Computed values

- missing O atom with N added, near the boundary of amorphous Al2O3 on amorphous InGa3Zn2O8, a-Al2O3 side of interface 1, d = 5.2 Å: DFT-r2SCAN (remark: one site in one model; shallow levels aren't counted) preferred charge state for a Fermi level at the valence band top of amorphous InGa3Zn2O8 3 e, most stable charge state when EF lies at the CBM of a-InGa3Zn2O8 -1 e